DFT results

formula	case	theory	remark	O-H bond distance, charge state +1 [Å]	harmonic O–H stretching wavenumber in charge state +1 [cm⁻¹]	anharmonic O-H stretch wavenumber, charge state +1 [cm⁻¹]	harmonic O–deuterium stretch wavenumber, q = +1 [cm⁻¹]	anharmonic O-D LVM wavenumber, q = +1 [cm⁻¹]
H-decorated Fe_In defect in the near-interface region of a-Al<sub>2</sub>O<sub>3</sub> on bixbyite In<sub>2</sub>O<sub>3</sub>(001)	3.7 Å deep in bixbyite-phase In<sub>2</sub>O<sub>3</sub>, relative to interface 1	r²SCAN	one site in one model; this method missed its lab check	0.984	3347	3067	2436	2289